Relaxed structures from a DFT study of Zn on In's site next to a vacancy of In in In2O3 (Ia-3)

They can include metastable forms and reference structures, such as a clean host or a free molecule. Learned potentials proposed many of the starting structures, and made any amorphous part.

A periodic cell (In62O96Zn, charge -1, net moment 1 μB), relaxed in HSE06:
159
Lattice="-10.1395 0 10.1395 -10.1395 0 -10.1395 0 -10.1395 -10.1395" pbc="T T T"
In -10.443 -10.047 -17.713
O -8.896 -9.027 -16.748
O -11.683 -8.939 -16.263
In -10.138 -7.589 -15.541
In -7.597 -9.79 -15.207
O -13.651 -8.938 -14.093
O -9.027 -8.569 -14.009
O -11.258 -6.656 -14.004
O -6.301 -9.032 -13.667
In -14.864 -10.133 -12.674
In -9.786 -10.138 -12.689
In -4.734 -10.081 -12.73
In -12.673 -7.614 -12.673
In -7.598 -7.603 -12.663
In -10.487 -5.082 -12.694
O -11.329 -9.049 -11.713
O -8.949 -6.194 -11.704
O -4.094 -8.59 -11.462
O -11.251 -3.553 -11.378
O -8.568 -8.96 -11.263
O -14.087 -8.582 -11.326
O -6.185 -6.641 -11.316
O -11.716 -6.286 -11.249
In -10.138 -7.611 -10.489
In -12.686 -4.71 -10.185
In -12.671 -9.803 -10.14
In -7.574 -5.446 -10.131
In -10.08 -2.631 -9.914
In -5 -7.69 -9.803
In -15.208 -7.612 -9.797
O -16.777 -8.962 -9.015
O -6.683 -8.96 -9.02
O -11.256 -8.581 -8.955
O -13.632 -6.273 -9.04
O -3.496 -6.229 -9.029
O -8.556 -3.896 -9.026
O -9.039 -6.63 -8.948
O -14.131 -3.58 -8.903
O -0.981 -8.565 -8.818
O -14.017 -9.042 -8.57
O -16.406 -6.199 -8.577
O -6.26 -6.199 -8.566
O -11.333 -3.866 -8.596
O -9.11 -1.161 -8.63
O -4.007 -8.881 -8.376
In -2.518 -7.641 -7.659
In -5.423 -10.115 -7.583
In -17.747 -7.603 -7.616
In -12.669 -7.615 -7.61
In -7.603 -7.6 -7.607
In -14.885 -5.118 -7.581
In -9.805 -5.065 -7.614
In -4.728 -5.083 -7.601
In -12.744 -2.601 -7.563
In -7.621 -2.538 -7.6
O -8.957 -9.015 -6.652
O -11.345 -6.165 -6.667
O -1.193 -6.192 -6.639
O -16.413 -3.966 -6.626
O -6.268 -3.944 -6.621
O -14.023 -1.15 -6.63
O -11.268 -1.545 -6.409
O -16.312 -8.563 -6.272
O -14.086 -6.647 -6.271
O -9.041 -3.488 -6.274
O -11.702 -8.945 -6.182
O -6.229 -8.552 -6.223
O -3.946 -6.607 -6.235
O -18.711 -6.27 -6.186
O -8.585 -6.243 -6.191
O -3.514 -3.855 -6.176
O -6.646 -1.198 -6.185
O -13.667 -3.905 -6.146
In -10.142 -7.598 -5.409
In -15.228 -2.539 -5.4
In -5.043 -2.519 -5.364
In -7.609 -9.78 -5.064
In -2.533 -5.42 -5.082
In -17.75 -4.736 -5.065
In -7.601 -4.726 -5.067
In -12.694 -0.328 -5.093
In -12.671 -5.435 -5.047
In -10.145 -2.529 -4.752
In -15.205 -7.598 -4.73
In -5.073 -7.583 -4.722
O -13.651 -8.931 -4.021
O -16.773 -6.27 -3.952
O -11.701 -3.851 -3.975
O -1.543 -3.917 -3.993
O -8.561 -1.2 -3.952
O -8.985 -8.555 -3.908
O -11.26 -6.608 -3.898
O -6.623 -6.238 -3.938
O -16.311 -3.518 -3.867
O -6.179 -3.487 -3.864
O -14.09 -1.558 -3.881
O -3.922 -1.563 -3.734
O -11.32 -1.109 -3.569
O -6.25 -9.012 -3.485
O -14.014 -6.19 -3.498
O -3.865 -6.167 -3.466
O -19.065 -3.967 -3.503
O -8.945 -3.947 -3.512
Zn -2.467 -2.667 -2.681
In -9.82 -10.138 -2.559
In -17.725 -2.537 -2.555
In -12.696 -7.652 -2.472
In -7.608 -7.601 -2.528
In -15.543 -5.09 -2.516
In -10.485 -5.087 -2.534
In -5.382 -5.041 -2.518
In -12.67 -2.53 -2.548
In -7.586 -2.538 -2.535
O -11.2 -8.873 -1.754
O -8.95 -6.196 -1.571
O -14.012 -3.94 -1.57
O -3.866 -3.813 -1.558
O -16.385 -1.126 -1.565
O -6.11 -1.145 -1.514
O -6.166 -6.623 -1.19
O -11.24 -3.47 -1.21
O -19.131 -1.581 -1.223
O -8.969 -1.564 -1.197
O -8.53 -8.962 -1.119
O -11.719 -6.226 -1.111
O -16.774 -3.88 -1.111
O -6.653 -3.889 -1.109
O -13.634 -1.195 -1.124
In -10.202 -7.682 -0.34
In -5.112 -2.607 -0.266
In -15.216 -2.535 -0.344
O -2.984 -1.353 -0.344
In -7.635 -5.441 -0.012
In -12.675 -4.709 0.001
In -17.757 -0.344 -0.016
In -7.588 -0.347 0.013
In -10.133 -2.534 0.345
O -2.101 -1.426 0.607
O -8.573 -3.879 1.114
O -11.711 -1.195 1.118
O -9.02 -6.638 1.178
O -14.108 -3.471 1.204
O -16.383 -1.564 1.196
O -6.201 -1.586 1.223
O -11.336 -3.941 1.566
O -8.956 -1.124 1.565
In -9.806 -5.085 2.522
In -12.679 -2.528 2.55
In -10.487 0 2.542
In -7.624 -2.539 2.555
In -15.553 -0.001 2.553
O -14.022 -1.107 3.563
O -9.034 -3.514 3.878
O -11.253 -1.566 3.871
O -6.636 -1.19 3.962
In -12.64 -0.363 5.13
In -10.151 -2.548 5.428
O -8.564 -1.195 6.177
O -11.332 -1.18 6.645

A periodic cell (In62O96Zn, charge -1, net moment 1 μB), relaxed in DD-r2SCAN (23.2% exact exchange):
159
Lattice="-10.079 0 10.079 -10.079 0 -10.079 0 -10.079 -10.079" pbc="T T T"
In -10.387 -9.989 -17.61
O -8.844 -8.978 -16.65
O -11.614 -8.883 -16.164
In -10.077 -7.545 -15.449
In -7.552 -9.732 -15.115
O -13.57 -8.882 -14.011
O -8.975 -8.516 -13.922
O -11.188 -6.617 -13.918
O -6.262 -8.983 -13.581
In -4.7 -10.025 -12.651
In -14.778 -10.071 -12.597
In -9.73 -10.077 -12.612
In -12.598 -7.567 -12.597
In -7.551 -7.558 -12.585
In -10.425 -5.051 -12.617
O -11.264 -8.996 -11.642
O -8.894 -6.153 -11.633
O -4.07 -8.539 -11.39
O -14.006 -8.528 -11.26
O -11.185 -3.526 -11.313
O -8.517 -8.904 -11.192
O -6.145 -6.601 -11.247
O -11.647 -6.247 -11.178
In -10.077 -7.564 -10.424
In -12.596 -9.743 -10.078
In -7.53 -5.41 -10.07
In -12.611 -4.68 -10.124
In -10.026 -2.609 -9.855
In -15.118 -7.565 -9.739
In -4.97 -7.64 -9.742
O -16.676 -8.905 -8.963
O -6.643 -8.901 -8.968
O -13.551 -6.234 -8.987
O -3.476 -6.19 -8.977
O -8.507 -3.868 -8.975
O -11.187 -8.527 -8.898
O -8.989 -6.59 -8.891
O -0.974 -8.51 -8.767
O -14.048 -3.553 -8.85
O -9.052 -1.151 -8.577
O -13.932 -8.988 -8.518
O -16.311 -6.158 -8.526
O -6.225 -6.157 -8.513
O -11.267 -3.845 -8.544
O -3.979 -8.831 -8.325
In -10.424 -10.077 -7.551
In -17.644 -7.558 -7.571
In -12.594 -7.568 -7.563
In -7.558 -7.553 -7.559
In -2.503 -7.591 -7.613
In -9.749 -5.032 -7.569
In -4.7 -5.05 -7.555
In -7.576 -2.522 -7.554
In -5.391 -10.055 -7.538
In -14.797 -5.085 -7.536
In -12.667 -2.582 -7.519
O -8.901 -8.963 -6.61
O -1.187 -6.151 -6.599
O -11.281 -6.124 -6.626
O -16.318 -3.944 -6.587
O -6.232 -3.921 -6.581
O -13.939 -1.141 -6.591
O -11.199 -1.537 -6.371
O -16.214 -8.511 -6.236
O -6.189 -8.501 -6.188
O -14.006 -6.608 -6.233
O -3.924 -6.567 -6.2
O -8.99 -3.466 -6.238
O -11.633 -8.89 -6.141
O -18.598 -6.235 -6.147
O -8.535 -6.207 -6.15
O -13.586 -3.879 -6.108
O -3.492 -3.829 -6.135
O -6.605 -1.193 -6.144
In -10.083 -7.552 -5.374
In -15.138 -2.524 -5.367
In -5.012 -2.503 -5.329
In -2.518 -5.386 -5.051
In -12.621 -0.324 -5.063
In -7.564 -9.722 -5.032
In -12.597 -5.401 -5.016
In -17.644 -4.709 -5.034
In -7.556 -4.697 -5.036
In -15.115 -7.554 -4.7
In -5.043 -7.537 -4.695
In -10.086 -2.511 -4.725
O -13.569 -8.876 -3.997
O -1.534 -3.891 -3.97
O -11.634 -3.825 -3.955
O -8.936 -8.505 -3.88
O -11.192 -6.568 -3.87
O -16.674 -6.235 -3.929
O -6.584 -6.201 -3.917
O -14.011 -1.547 -3.855
O -8.511 -1.193 -3.932
O -16.211 -3.498 -3.842
O -6.141 -3.465 -3.838
O -3.898 -1.558 -3.708
O -6.216 -8.959 -3.464
O -13.93 -6.15 -3.475
O -18.949 -3.946 -3.479
O -8.891 -3.923 -3.491
O -11.257 -1.097 -3.547
O -3.839 -6.126 -3.444
Zn -2.449 -2.648 -2.66
In -12.621 -7.603 -2.456
In -7.563 -7.553 -2.513
In -15.45 -5.058 -2.498
In -10.423 -5.053 -2.519
In -5.349 -5.007 -2.503
In -17.619 -2.521 -2.538
In -12.596 -2.513 -2.533
In -7.541 -2.521 -2.52
O -11.137 -8.822 -1.743
O -8.895 -6.154 -1.563
O -13.928 -3.916 -1.56
O -3.841 -3.785 -1.55
O -16.291 -1.114 -1.554
O -6.077 -1.136 -1.505
O -6.126 -6.581 -1.186
O -11.171 -3.445 -1.205
O -19.02 -1.57 -1.217
O -8.919 -1.552 -1.191
O -8.479 -8.903 -1.109
O -11.649 -6.186 -1.101
O -16.675 -3.853 -1.1
O -6.615 -3.862 -1.1
O -13.553 -1.187 -1.113
In -10.142 -7.632 -0.339
In -5.082 -2.588 -0.265
In -15.125 -2.517 -0.339
O -2.955 -1.34 -0.341
In -7.589 -5.405 -0.011
In -12.6 -4.677 0.002
In -17.653 -0.34 -0.013
In -7.542 -0.342 0.012
In -10.072 -2.516 0.343
O -2.072 -1.413 0.609
O -8.521 -3.851 1.105
O -11.641 -1.188 1.11
O -8.969 -6.596 1.172
O -14.025 -3.447 1.201
O -16.281 -1.553 1.193
O -6.161 -1.575 1.219
O -11.269 -3.917 1.557
O -8.9 -1.112 1.556
In -9.747 -5.053 2.507
In -12.602 -2.511 2.537
In -7.579 -2.522 2.541
In -15.459 -0.001 2.538
O -13.934 -1.096 3.543
O -11.181 -1.556 3.849
O -8.983 -3.494 3.854
O -6.598 -1.185 3.943
In -12.562 -0.36 5.103
In -10.089 -2.533 5.397
O -8.512 -1.19 6.138
O -11.266 -1.173 6.611
In -9.76 0.001 7.537

A periodic cell (In62O96Zn, charge -1, net moment 1 μB), relaxed in r2SCAN:
159
Lattice="-10.1569 0 10.1569 -10.1569 0 -10.1569 0 -10.1569 -10.1569" pbc="T T T"
In -10.468 -10.066 -17.745
O -8.913 -9.045 -16.779
O -11.707 -8.952 -16.291
In -10.155 -7.603 -15.569
In -7.61 -9.805 -15.231
O -13.673 -8.952 -14.118
O -9.042 -8.581 -14.031
O -11.276 -6.669 -14.028
O -6.307 -9.05 -13.685
In -9.804 -10.155 -12.709
In -14.891 -10.149 -12.695
In -4.733 -10.104 -12.748
In -12.695 -7.626 -12.695
In -7.609 -7.616 -12.683
In -10.507 -5.089 -12.714
O -11.349 -9.064 -11.733
O -8.964 -6.202 -11.724
O -4.095 -8.609 -11.473
O -11.276 -3.55 -11.404
O -8.581 -8.974 -11.28
O -14.113 -8.593 -11.346
O -6.193 -6.654 -11.333
O -11.738 -6.295 -11.267
In -10.155 -7.623 -10.505
In -12.693 -9.818 -10.156
In -12.71 -4.717 -10.204
In -7.589 -5.451 -10.147
In -10.108 -2.625 -9.933
In -5.01 -7.7 -9.818
In -15.235 -7.624 -9.813
O -13.654 -6.282 -9.054
O -16.807 -8.975 -9.031
O -6.695 -8.969 -9.035
O -11.274 -8.592 -8.967
O -9.057 -6.641 -8.96
O -3.503 -6.239 -9.045
O -8.575 -3.897 -9.044
O -14.156 -3.582 -8.921
O -0.989 -8.581 -8.839
O -14.04 -9.057 -8.583
O -16.436 -6.207 -8.59
O -6.271 -6.206 -8.579
O -11.356 -3.871 -8.611
O -9.123 -1.159 -8.642
O -4.003 -8.908 -8.4
In -2.525 -7.652 -7.671
In -10.505 -10.155 -7.608
In -5.433 -10.13 -7.596
In -17.779 -7.616 -7.629
In -12.691 -7.627 -7.62
In -7.617 -7.61 -7.618
In -14.91 -5.124 -7.594
In -9.824 -5.069 -7.628
In -4.736 -5.089 -7.613
In -12.767 -2.598 -7.582
In -7.636 -2.54 -7.613
O -8.971 -9.03 -6.662
O -11.366 -6.173 -6.678
O -1.196 -6.201 -6.652
O -16.442 -3.972 -6.639
O -6.279 -3.948 -6.633
O -14.049 -1.149 -6.644
O -11.288 -1.55 -6.416
O -16.34 -8.576 -6.282
O -14.112 -6.661 -6.279
O -9.058 -3.492 -6.285
O -11.724 -8.96 -6.189
O -6.238 -8.564 -6.235
O -3.952 -6.622 -6.248
O -18.741 -6.281 -6.196
O -8.599 -6.253 -6.199
O -13.689 -3.909 -6.158
O -3.518 -3.861 -6.184
O -6.658 -1.2 -6.193
In -10.161 -7.609 -5.417
In -15.254 -2.543 -5.41
In -5.051 -2.522 -5.37
In -7.623 -9.796 -5.071
In -12.695 -5.442 -5.055
In -2.537 -5.427 -5.089
In -17.78 -4.743 -5.073
In -7.614 -4.732 -5.075
In -12.718 -0.328 -5.102
In -10.163 -2.53 -4.76
In -15.231 -7.613 -4.734
In -5.082 -7.595 -4.73
O -13.671 -8.947 -4.024
O -16.804 -6.281 -3.958
O -11.724 -3.857 -3.982
O -1.553 -3.918 -3.993
O -8.575 -1.201 -3.96
O -9.005 -8.568 -3.91
O -11.281 -6.623 -3.899
O -6.635 -6.247 -3.945
O -16.338 -3.523 -3.873
O -6.19 -3.491 -3.87
O -14.117 -1.56 -3.886
O -3.922 -1.576 -3.736
O -11.342 -1.107 -3.572
O -6.263 -9.027 -3.49
O -14.038 -6.201 -3.499
O -3.87 -6.175 -3.47
O -19.098 -3.975 -3.505
O -8.961 -3.952 -3.515
Zn -2.468 -2.664 -2.672
In -9.838 -10.154 -2.561
In -17.756 -2.54 -2.558
In -12.693 -2.532 -2.552
In -12.717 -7.663 -2.474
In -7.62 -7.611 -2.532
In -15.57 -5.097 -2.518
In -10.503 -5.093 -2.538
In -5.389 -5.045 -2.521
In -7.598 -2.54 -2.537
O -11.23 -8.899 -1.744
O -8.965 -6.204 -1.574
O -14.036 -3.946 -1.573
O -3.866 -3.813 -1.571
O -16.416 -1.124 -1.567
O -6.126 -1.142 -1.52
O -6.175 -6.633 -1.194
O -11.259 -3.473 -1.211
O -19.166 -1.581 -1.226
O -8.988 -1.566 -1.198
O -8.545 -8.972 -1.12
O -11.739 -6.236 -1.11
O -16.805 -3.884 -1.111
O -6.661 -3.89 -1.108
O -13.657 -1.196 -1.123
O -2.987 -1.362 -0.38
In -10.219 -7.692 -0.34
In -5.11 -2.598 -0.27
In -15.242 -2.537 -0.343
In -7.645 -5.445 -0.011
In -12.697 -4.715 0.003
In -17.789 -0.343 -0.013
In -7.6 -0.345 0.013
In -10.151 -2.536 0.347
O -2.094 -1.424 0.596
O -8.586 -3.882 1.116
O -11.732 -1.196 1.122
O -9.038 -6.649 1.18
O -14.132 -3.474 1.209
O -16.408 -1.566 1.2
O -6.208 -1.586 1.227
O -11.356 -3.946 1.572
O -8.97 -1.122 1.57
In -9.822 -5.092 2.527
In -12.701 -2.53 2.557
In -7.636 -2.541 2.559
In -15.58 -0.001 2.559
O -14.043 -1.105 3.571
O -9.051 -3.519 3.886
O -11.269 -1.569 3.882
O -6.65 -1.191 3.971
In -12.658 -0.365 5.145
In -10.169 -2.554 5.441
O -8.579 -1.197 6.187
O -11.356 -1.188 6.671
